Q: What does G0W0@ωB97X-D3(BJ)//ωB97X-D3(BJ) give for gaseous InH(OMe) (name: hydrido(methoxo)indium) (remark: not checked against measurements)?
A: The ionization energy of occupied level 7, counted from the highest, degenerate levels grouped is 15.0 eV, the ionization energy of occupied level 8, counted from the highest, degenerate levels grouped is 15.4 eV, the ionization energy of occupied level 9, counted from the highest, degenerate levels grouped is 21.4 eV, the ionization energy of occupied level 10, counted from the highest, degenerate levels grouped is 24.7 eV, the ionization energy of occupied level 11, counted from the highest, degenerate levels grouped is 24.9 eV and the ionization energy of occupied level 12, counted from the highest, degenerate levels grouped is 29.6 eV.

Q: What does G0W0@ωB97X-D3(BJ)//ωB97X-D3(BJ) give for gaseous OBr2 (name: oxygen dibromide)?
A: The ionization energy of occupied level 7, counted from the highest, degenerate levels grouped is 16.4 eV.

Task: estimate the G0W0@ωB97X-D3(BJ)//ωB97X-D3(BJ) result for gaseous MoO2(NEt2) (name: (diethylamido)dioxomolybdenum) (remark: not checked against measurements).
Answer: ionization energy of occupied level 7, counted from the highest, degenerate levels grouped 12.9 eV, ionization energy of occupied level 8, counted from the highest, degenerate levels grouped 12.9 eV, ionization energy of occupied level 9, counted from the highest, degenerate levels grouped 13.2 eV, ionization energy of occupied level 10, counted from the highest, degenerate levels grouped 13.3 eV, ionization energy of occupied level 11, counted from the highest, degenerate levels grouped 13.6 eV and ionization energy of occupied level 12, counted from the highest, degenerate levels grouped 13.8 eV

Q: What does G0W0@ωB97X-D3(BJ)//ωB97X-D3(BJ) give for gaseous GeH2(NH2)2 (name: diaminogermane) (remark: not checked against measurements)?
A: The ionization energy of occupied level 7, counted from the highest, degenerate levels grouped is 26.3 eV and the ionization energy of occupied level 8, counted from the highest, degenerate levels grouped is 26.8 eV.

Q: What does G0W0@ωB97X-D3(BJ)//ωB97X-D3(BJ) give for gaseous HfCl(NH2)2 (name: diamidochlorohafnium) (remark: not checked against measurements)?
A: The ionization energy of occupied level 7, counted from the highest, degenerate levels grouped is 16.4 eV, the ionization energy of occupied level 8, counted from the highest, degenerate levels grouped is 24.0 eV and the ionization energy of occupied level 9, counted from the highest, degenerate levels grouped is 26.0 eV.

Task: estimate the G0W0@ωB97X-D3(BJ)//ωB97X-D3(BJ) result for gaseous Nb(SiH3)Cl4 (name: tetrachloro(silyl)niobium) (remark: not checked against measurements).
Answer: ionization energy of occupied level 7, counted from the highest, degenerate levels grouped 13.6 eV, ionization energy of occupied level 8, counted from the highest, degenerate levels grouped 13.7 eV, ionization energy of occupied level 9, counted from the highest, degenerate levels grouped 13.8 eV, ionization energy of occupied level 10, counted from the highest, degenerate levels grouped 14.2 eV, ionization energy of occupied level 11, counted from the highest, degenerate levels grouped 14.2 eV and ionization energy of occupied level 12, counted from the highest, degenerate levels grouped 18.1 eV

Task: estimate the G0W0@ωB97X-D3(BJ)//ωB97X-D3(BJ) result for gaseous GeMe2Cl (name: chlorodimethylgermanium) (remark: not checked against measurements).
Answer: ionization energy of occupied level 7, counted from the highest, degenerate levels grouped 12.1 eV, ionization energy of occupied level 8, counted from the highest, degenerate levels grouped 12.4 eV, ionization energy of occupied level 9, counted from the highest, degenerate levels grouped 14.5 eV, ionization energy of occupied level 10, counted from the highest, degenerate levels grouped 14.9 eV, ionization energy of occupied level 11, counted from the highest, degenerate levels grouped 16.2 eV and ionization energy of occupied level 12, counted from the highest, degenerate levels grouped 16.8 eV

Task: estimate the G0W0@ωB97X-D3(BJ)//ωB97X-D3(BJ) result for gaseous SiClBr (name: bromochlorosilylene) (remark: not checked against measurements).
Answer: ionization energy of occupied level 7, counted from the highest, degenerate levels grouped 24.3 eV and ionization energy of occupied level 8, counted from the highest, degenerate levels grouped 25.8 eV

Q: What does G0W0@ωB97X-D3(BJ)//ωB97X-D3(BJ) give for gaseous ScI2(OH) (name: hydroxodiiodoscandium) (remark: not checked against measurements)?
A: The ionization energy of occupied level 7, counted from the highest, degenerate levels grouped is 20.5 eV and the ionization energy of occupied level 8, counted from the highest, degenerate levels grouped is 30.7 eV.

Q: What does G0W0@ωB97X-D3(BJ)//ωB97X-D3(BJ) give for gaseous ReO2F2 (name: difluorodioxorhenium) (remark: not checked against measurements)?
A: The ionization energy of occupied level 7, counted from the highest, degenerate levels grouped is 15.7 eV, the ionization energy of occupied level 8, counted from the highest, degenerate levels grouped is 16.1 eV, the ionization energy of occupied level 9, counted from the highest, degenerate levels grouped is 16.2 eV, the ionization energy of occupied level 10, counted from the highest, degenerate levels grouped is 16.7 eV, the ionization energy of occupied level 11, counted from the highest, degenerate levels grouped is 16.8 eV and the ionization energy of occupied level 12, counted from the highest, degenerate levels grouped is 17.3 eV.

Q: What does G0W0@ωB97X-D3(BJ)//ωB97X-D3(BJ) give for gaseous BH2(OtBu) (name: (tert-butoxy)borane)?
A: The ionization energy of occupied level 7, counted from the highest, degenerate levels grouped is 13.9 eV, the ionization energy of occupied level 8, counted from the highest, degenerate levels grouped is 14.5 eV, the ionization energy of occupied level 9, counted from the highest, degenerate levels grouped is 15.4 eV, the ionization energy of occupied level 10, counted from the highest, degenerate levels grouped is 15.8 eV, the ionization energy of occupied level 11, counted from the highest, degenerate levels grouped is 16.4 eV and the ionization energy of occupied level 12, counted from the highest, degenerate levels grouped is 17.1 eV.

Q: What does G0W0@ωB97X-D3(BJ)//ωB97X-D3(BJ) give for gaseous WF5(SH) (name: pentafluoro(sulfanyl)tungsten) (remark: not checked against measurements)?
A: The ionization energy of occupied level 7, counted from the highest, degenerate levels grouped is 15.8 eV, the ionization energy of occupied level 8, counted from the highest, degenerate levels grouped is 16.6 eV, the ionization energy of occupied level 9, counted from the highest, degenerate levels grouped is 17.5 eV, the ionization energy of occupied level 10, counted from the highest, degenerate levels grouped is 18.2 eV, the ionization energy of occupied level 11, counted from the highest, degenerate levels grouped is 18.5 eV and the ionization energy of occupied level 12, counted from the highest, degenerate levels grouped is 19.2 eV.